First-principles data

Compound & Symmetry & Functional & Remark & Energy of mixing from Y3Ag2Al and Y3Ag2Ga in the P4/mmm structure [meV/atom] \\
\hline
Y6Ag4AlGa & I4/mmm & SCAN+rVV10 & doubtful: it includes the strain energy of another functional's geometry & 4.127 \\